We ran VASP (HSE06) on CN on Si(111) and found that its ionization potential is 9.40 eV and its electron affinity energy is 8.23 eV.
We ran HSE06 on the C-terminated 3C-SiC(111) surface functionalized with a 1:1:1 CN/F/P monolayer at a strain of +2.5% and found that its ionization potential is 9.80 eV and its electron affinity energy is 7.74 eV.